ωB97X-D3(BJ) run on gaseous TeCl(NCO), name: chloro(isocyanato)tellurium finished: Te-Cl distance = 2.314 Å, Te-N distance = 1.993 Å, Cl-Te-N angle = 98 degrees